Computed values

gaseous AuCl(CO), name: carbonylchlorogold | ωB97M-V//ωB97X-D3(BJ) | proportion of Cl 3p character in the vertically ionised molecular orbital 85 % | proportion of Au 5d character in the vertically ionised molecular orbital 10 % | r_rms (ionized orbital, vertical ionization) 1.6 angstrom
gaseous TiCl4(AsH3), name: (arsine)tetrachlorotitanium | ωB97M-V//ωB97X-D3(BJ) | proportion of Cl 3p character in the vertically ionised molecular orbital 49 % | proportion of As 4p character in the vertically ionised molecular orbital 33 % | proportion of As 4s character in the vertically ionised molecular orbital 8 % | proportion of H 1s character in the vertically ionised molecular orbital 7 % | r_rms (ionized orbital, vertical ionization) 2.4 angstrom
gaseous SnMeCl3, name: trichloro(methyl)tin | ωB97M-V//ωB97X-D3(BJ) | proportion of Cl 3p character in the vertically ionised molecular orbital 59 % | proportion of C 2p character in the vertically ionised molecular orbital 32 % | r_rms (ionized orbital, vertical ionization) 2.4 angstrom
gaseous CCl2, name: dichloromethylene | ωB97M-V//ωB97X-D3(BJ) | proportion of Cl 3p character in the vertically ionised molecular orbital 36 % | proportion of C 2p character in the vertically ionised molecular orbital 36 % | proportion of C 2s character in the vertically ionised molecular orbital 24 % | r_rms (ionized orbital, vertical ionization) 1.6 angstrom
gaseous SnCl2(NMe2), name: dichloro(dimethylamido)tin | ωB97M-V//ωB97X-D3(BJ) (remark: spin-contaminated) | proportion of Cl 3p character in the vertically ionised molecular orbital 38 % | proportion of Sn 5s character in the vertically ionised molecular orbital 31 % | proportion of Sn 5p character in the vertically ionised molecular orbital 22 % | proportion of N 2p character in the vertically ionised molecular orbital 4 % | r_rms (ionized orbital, vertical ionization) 2.1 angstrom
gaseous SbCl3(NH3), name: amminetrichloroantimony | ωB97M-V//ωB97X-D3(BJ) | proportion of Cl 3p character in the vertically ionised molecular orbital 46 % | proportion of Sb 5s character in the vertically ionised molecular orbital 20 % | proportion of Sb 5p character in the vertically ionised molecular orbital 19 % | proportion of N 2p character in the vertically ionised molecular orbital 11 % | r_rms (ionized orbital, vertical ionization) 2.2 angstrom
gaseous SnCl2(OMe2), name: dichloro(dimethyl ether)tin | ωB97M-V//ωB97X-D3(BJ) | proportion of Cl 3p character in the vertically ionised molecular orbital 43 % | proportion of Sn 5s character in the vertically ionised molecular orbital 31 % | proportion of Sn 5p character in the vertically ionised molecular orbital 21 % | r_rms (ionized orbital, vertical ionization) 2.1 angstrom
gaseous TiCl2(OH)2, name: dichlorodihydroxotitanium | ωB97M-V//ωB97X-D3(BJ) | proportion of Cl 3p character in the vertically ionised molecular orbital 93 % | proportion of O 2p character in the vertically ionised molecular orbital 6 % | r_rms (ionized orbital, vertical ionization) 2.1 angstrom
gaseous BCl2(OtBu), name: (tert-butoxy)dichloroborane | ωB97M-V//ωB97X-D3(BJ) | proportion of Cl 3p character in the vertically ionised molecular orbital 52 % | proportion of C 2p character in the vertically ionised molecular orbital 22 % | proportion of O 2p character in the vertically ionised molecular orbital 19 % | proportion of H 1s character in the vertically ionised molecular orbital 4 % | r_rms (ionized orbital, vertical ionization) 2.3 angstrom
gaseous HfCl4(NH3), name: amminetetrachlorohafnium | ωB97M-V//ωB97X-D3(BJ) | proportion of Cl 3p character in the vertically ionised molecular orbital 99 % | r_rms (ionized orbital, vertical ionization) 2.2 angstrom
gaseous NH2Cl, name: chloroamine | ωB97M-V//ωB97X-D3(BJ) | proportion of Cl 3p character in the vertically ionised molecular orbital 48 % | proportion of N 2p character in the vertically ionised molecular orbital 45 % | proportion of N 2s character in the vertically ionised molecular orbital 5 % | r_rms (ionized orbital, vertical ionization) 1.4 angstrom
gaseous GaHMeCl, name: chlorohydrido(methyl)gallium | ωB97M-V//ωB97X-D3(BJ) | proportion of Cl 3p character in the vertically ionised molecular orbital 44 % | proportion of C 2p character in the vertically ionised molecular orbital 28 % | proportion of H 1s character in the vertically ionised molecular orbital 19 % | proportion of Ga 4p character in the vertically ionised molecular orbital 4 % | r_rms (ionized orbital, vertical ionization) 2.1 angstrom